When MgGeO2 (space group P4mm) is calculated with DFT (LDA), the calculated smallest direct gap is 2.082 eV.
We ran DFT (r2SCAN) on NbCrN2 (space group R-3m) (under an applied pressure of 10 GPa) (remark: doubtful: it relaxed to a cell whose proportions differ from the given one's by over 8%) and found that its volume is 9.6 Å³/atom.
When a two-dimensional (2D) nanosheet of InS (keeping the InSe lattice) is calculated with PBE+D2, the electron affinity is 4.71 eV.
When Y3Sc4N7 (space group Cm) is calculated with DFT (r2SCAN), the lattice constant a is 14.45 Å, the lattice constant b is 3.311 Å, the lattice constant c is 8.126 Å, the density is 5.019 g/cm³, the mean distance to the nearest neighbour is 2.278 Å and the β of the conventional cell is 112.1 °.